Crystal & Space group & System & Functional & Remark & Result \\
\hline
Mg$_{3}$PtPd$_{2}$Zn$_{3}$ & P-62m, No. 189 & Cd on the Zn site, 1/9 substitution & r2SCAN & - & electronic DOS in a window of about ±0.4 eV centered on the Fermi energy 0.328 states/eV per atom \\
BeHg$_{5}$Te$_{6}$ (010) surface & Cm, No. 8 & d$_{slab}$ = 20.2 Å & SCAN+rVV10 & doubtful: it includes the strain energy of another functional's geometry & γ$_{surf}$ 0.22 J m⁻² \\
CsMgI3 & P63/mmc & - & HSE06 & - & average volume per atom 42.7 Å³ per atom \\
PdAl$_{2}$ & Pnma, No. 62 & Cd on the Al site (10-fold site), 1/16 substitution & r2SCAN & - & unit-cell edge length a 5.260 angstrom; unit-cell parameter b 4.200 angstrom; c-axis length 8.212 angstrom; mean dopant–neighbour distance over the 10 closest atoms 2.789 angstrom; volume change per atom 1.340 % \\
ZnBi2O4 & C2/m & (010) surface, 5.1 Å film & HSE12s+SOC & - & EA 3.07 eV \\
YScNb$_{2}$O$_{8}$ & P2, No. 3 & - & PBEsol & - & average volume per atom 11.6 Å³ per atom \\
Lu$_{3}$TeSe$_{2}$H$_{3}$ & R32, No. 155 & - & r2SCAN & - & ΔH$_{f}$ -1.41 eV per atom \\
In5Al2N2P5 & Imm2 & neutral In-on-Al antisite (next to 4 P), 28-atom cell & revPBE0 & - & calculated widest gap in the density of states around E$_{F}$ 1.222 eV; calculated occupied-unoccupied gap 1.222 eV \\
Ti$_{2}$TaNb$_{8}$ (110) surface & C2/m, No. 12 & d$_{slab}$ = 8.6 Å & r2SCAN & - & mean NN distance 2.688 angstrom; film thickness (nucleus to nucleus) 7.784 angstrom; shortest interatomic contact 2.526 angstrom \\
Pt$_{3}$Cu$_{2}$Al$_{3}$ & P4mm, No. 99 & Co on the Cu site (next to 8 Al and 4 Pt), 1/8 substitution & PBEsol & - & electronic DOS in a window of about ±0.4 eV centered on the Fermi energy 0.396 states/eV per atom \\
Mg$_{2}$TaN$_{3}$ (010) surface & C2/m, No. 12 & d$_{slab}$ = 4.6 Å & HISS+SOC & - & calculated lowest direct bandgap 0.836 eV \\
Sc$_{4}$RhPd$_{2}$Au & R-3m, No. 166 & - & PBEsol & - & ΔH$_{f}$ -0.89 eV per atom \\
Ti$_{3}$B$_{4}$ & C2/m, No. 12 & In on the Ti site (7-fold site), 1/15 substitution & LDA & doubtful: it includes the strain energy of another functional's geometry & substitution energy 3.62 eV \\
V$_{2}$MoSe$_{6}$ & P-1, No. 2 & Ta on the Mo site, 1/4 substitution & r2SCAN+D3(BJ) & - & unit-cell edge length a 3.329 angstrom; unit-cell parameter b 7.425 angstrom; c-axis length 8.095 angstrom; mean dopant–neighbour distance over the 6 closest atoms 2.567 angstrom; volume change per atom 0.835 % \\
GeSSe & P21/c & - & SevenNet-l3i5+D3(BJ) (machine-learned potential) & - & ΔH$_{f}$ -0.31 eV per atom \\
Ta$_{5}$W$_{4}$Zn (101) surface & P4/mmm, No. 123 & d$_{slab}$ = 6.3 Å & HSE06 & - & work function 3.99 eV \\
MgZr$_{3}$Co$_{2}$ & P4/mmm, No. 123 & - & EAM (force field) & - & frequency of the lowest Γ-point optical mode (negative values denote imaginary frequencies) 83.00 cm^-1 \\
ordered InP$_{0.25}$As$_{0.75}$ & R-3m, No. 166 & - & MACE-MPA-0 (machine-learned potential) & without LO-TO splitting & highest-frequency Γ mode without LO–TO splitting 185 cm^-1 \\
In$_{2}$Ga$_{4}$Te$_{3}$Se$_{3}$ & Cm, No. 8 & 2D sheet, 2-layer slab & HSE06+D3(BJ) & doubtful & ionization energy 5.77 eV \\
Nb$_{3}$MoS$_{7}$Se & R3m, No. 160 & neutral S-site vacancy (site 4 of 7), 36-atom supercell, referenced to the pure elements & r2SCAN+SOC & doubtful: it includes the strain energy of another functional's geometry & formation energy 2.25 eV \\
PdAl & P2$_{1}$3, No. 198 & Pt on the Pd site, 1/16 substitution & r2SCAN+rVV10 & - & electronic DOS in a window of about ±0.4 eV centered on the Fermi energy 0.256 states/eV per atom \\
LuWO$_{4}$ & P2/c, No. 13 & Re on the W site, 1/4 substitution & PBEsol & - & electronic DOS in a window of about ±0.4 eV centered on the Fermi energy 0.323 states/eV per atom; spin polarization near E$_{F}$ -20.19 %; total magnetic moment per cell 1 μ_B \\
MnCoGa (110) surface & I4mm, No. 107 & d$_{slab}$ = 6.3 Å & HSEsol & doubtful & work function 4.54 eV \\
CaMgIn & P-62m & (10-10) surface, 6.9 Å film & vdW-DF2 & - & work function 2.42 eV \\